Calculated properties

## the gas-phase reaction HF + Si(OSiH3)3 → H + SiF(OSiH3)3, second reactant: a molecular model of an E′ centre, which is a threefold Si with an unpaired electron; surface modeled: silica
ωB97X-D3(BJ) results
length of the newly formed Si–F bond in the second product: 1.58 Å
Mayer bond order of the new Si-F bond in the second product: 1.22
q_Hirshfeld(Si) at the reaction site in the second product: 0.63 e

## gaseous SiF3, name: silicon trifluoride
ωB97X-D3(BJ) results
central atom–ligand distance d(Si–F): 1.588 Å
F–Si–F angle: 108 degrees

## the second transition state in the aqueous cleavage of the Si-F bond of Si(SiH3)3-F (a cluster model of silicon after a halogen's etch) by water, 6 further explicit waters, in pure water, associative path; at this point: Si-F breaks and H transfer
B3LYP-D4/C-PCM results
internuclear distance of the scissile Si–F bond to the leaving group: 1.900 Å
imaginary frequency magnitude: 460 cm^-1

## gaseous SiFBr2⁻, singlet, anion of: dibromofluorosilyl radical
ωB97X-D3(BJ) results
Si–F interatomic distance: 1.650 Å
central atom–ligand distance d(Si–Br): 2.393 Å
Br–Si–Br angle: 97 degrees
angle between the Si–Br and Si–F bonds: 96 degrees

## second transition state in the aqueous cleavage of the Si-F bond of Si(OSiH3)3-F (a cluster model of fluorinated SiO2) by NH3, 3 further explicit waters, etchant at 1 mol/L, associative path; at this point: Si-F breaks
B3LYP-D4/C-PCM results
internuclear distance of the scissile Si–F bond to the leaving group: 2.360 Å
imaginary frequency magnitude: 120 cm^-1

## gaseous SiF2I, name: difluoroiodosilyl radical
ωB97X-D3(BJ) results
central atom–ligand distance d(Si–F): 1.593 Å
Si–I interatomic distance: 2.418 Å
F–Si–F angle: 106 degrees
angle between the Si–F and Si–I bonds: 109 degrees

## intermediate in the aqueous cleavage of the Si-F bond of SiH3-F by acid hydrolysis with H3O⁺, 3 further explicit waters, etchant at 1 mol/L, associative path; at this point: adduct
B3LYP-D4/C-PCM results
internuclear distance of the scissile Si–F bond to the leaving group: 1.681 Å
new Si–O bond length: 2.274 Å
entering group–reaction centre–leaving group bond angle: 178 degrees

## first transition state in the aqueous cleavage of the Si-F bond of Si(SiH3)3-F (a cluster model of silicon after a halogen's etch) by H3PO4, 3 further explicit waters, etchant at 1 mol/L, associative path; at this point: Si-O forms and H transfer
B3LYP-D4/C-PCM results
internuclear distance of the scissile Si–F bond to the leaving group: 1.707 Å
imaginary frequency magnitude: 443 cm^-1
interatomic distance r(Si-O) for the developing bond: 2.488 Å
angle θ between the incipient bond and the bond to the leaving group (LG): 175 degrees

## gaseous SiF3(NHMe)
PBE0-D3(BJ) results
d_Si-F (central atom-ligand bond): 1.577 Å
d_Si-N (central atom-ligand bond): 1.669 Å
intrinsic atomic orbital (IAO) charge of the central Si atom: 2.00 e
q(Si) of the central atom from Bader analysis: 3.29 e

## gaseous SiF(OH)3
PBE0-D3(BJ) results
d_Si-F (central atom-ligand bond): 1.584 Å
d_Si-O (central atom-ligand bond): 1.627 Å
intrinsic atomic orbital (IAO) charge of the central Si atom: 1.92 e
q(Si) of the central atom from Bader analysis: 3.29 e

## gaseous SiF2(OSiH3)⁺, singlet, cation of: difluoro(siloxo)silicon
ωB97X-D3(BJ) results
central atom–ligand distance d(Si–F): 1.534 Å
central atom–ligand distance d(Si–O): 1.519 Å
F-Si-F angle (at the central atom): 114 degrees
F-Si-O angle (at the central atom): 123 degrees

## first transition state in the aqueous cleavage of the Si-F bond of Si(OH)3-F by HO2⁻ (keeping its O-O bond), 3 further explicit waters, etchant at 1 mol/L, associative path; at this point: Si-O forms
B3LYP-D4/C-PCM results
internuclear distance of the scissile Si–F bond to the leaving group: 1.645 Å
imaginary frequency magnitude: 45 cm^-1
interatomic distance r(Si-O) for the developing bond: 2.412 Å
angle θ between the incipient bond and the bond to the leaving group (LG): 178 degrees

## gaseous SiF(NH2)2, name: diamidofluorosilicon
ωB97X-D3(BJ) results
Si–F interatomic distance: 1.618 Å
central atom–ligand distance d(Si–N): 1.715 Å
smallest fluorine–silicon–nitrogen angle: 104 degrees
maximum F–Si–N valence angle: 115 degrees
N–Si–N angle: 107 degrees

## reactant complex of the gas-phase ligand exchange MoOF4 + SiH3N(CH3)2 → MoO(N(CH3)2)F3 + SiH3F, multiplicity: singlet
ωB97X-D3(BJ) results
r(Si–F) for the bond made in the reaction: 2.81 Å
Mayer bond order of the Si–F bond formed in the reaction: 0.04

## first intermediate in the aqueous cleavage of the Si-F bond of Si(OSiH3)3-F (a cluster model of fluorinated SiO2) by water, 3 further explicit waters, in pure water, associative path; at this point: adduct
B3LYP-D4/C-PCM results
internuclear distance of the scissile Si–F bond to the leaving group: 1.728 Å

## gaseous SiF2ClI⁻, doublet, anion of: chlorodifluoroiodosilane
ωB97X-D3(BJ) results
central atom–ligand distance d(Si–F): 1.622 Å
Si–Cl interatomic distance: 2.200 Å
Si–I interatomic distance: 2.732 Å
angle between the Si–Cl and Si–F bonds: 98 degrees
angle between the Si–Cl and Si–I bonds: 156 degrees
F–Si–F angle: 103 degrees